Simulation summary

When a N interstitial neighboring a N interstitial (N_i–N_i) in wurtzite GaN in P6_3mc (charge 0, C1 symmetry, local vibrational mode: the highest of 7 found about its light atoms, shared by the defect's N and N) is calculated with DFT-r2SCAN, the ¹⁴N → ¹⁵N isotope shift of the harmonic frequency with both defect N atoms substituted is -52.5 1/cm.